Calculated properties

Compound	Symmetry	Method	Result
Ga5FeHf	P4/mmm	PET-OMAD-S (machine-learned potential)	atomic volume 15.6 A^3/atom
ZrCs2Cl4Br2	C2/m	vdW-DF2	lowest zone-center optical phonon frequency (negative if imaginary) 36.34 cm-1